Simulation summary

[HSE06 (relaxed in HSE06)] oxygen vacancy (V_O) in low-density amorphous InGaZnO4 (ρ = 4.75 g/cm³), N = 168 atoms, sample 6, E_F − E_CBM = 0, with respect to ½O2 (remark: a learned potential made the glass; not checked against measurements): E_f + E_m (lowest formation energy, long-range migration barrier), q = +2 = 4.61 eV
[DD-PBE0] hydrogen interstitial (H_i) in a-In-Ga-Zn-O with In:Ga:Zn = 2:3:1, N = 174 atoms, sample 4, E_F − E_CBM = 0, with respect to ½H2 (remark: a learned potential made the glass; the activation energy is too high, to judge by measurements): E_f + E_m (lowest formation energy, long-range migration barrier), q = +1 = 0.71 eV
[r2SCAN meta-GGA] V_O defect in amorphous In-Zn oxide, In/Zn = 2/1, N = 168 atoms, sample 6, E_F − E_CBM = 0, with respect to ½O2 (remark: a learned potential made the glass; not checked against measurements): E_f + E_m (lowest formation energy, long-range migration barrier), q = +2 = 2.43 eV